Computed values

Calculations on Hf0.5Zr0.5O2:(Y,P) in the polar Pca2₁ phase, on 6.25% and 6.25% of cation sites respectively (stress-free, one quasi-random Hf14Zr14Y2P2O64 cell) with r2SCAN+rVV10 yield an average Bader charge of Y of 2.25 e, an average Bader charge of Hf of 2.72 e, an average Bader charge of Zr of 2.69 e, an average Bader charge of P of 3.84 e and an average Bader charge of O of -1.37 e.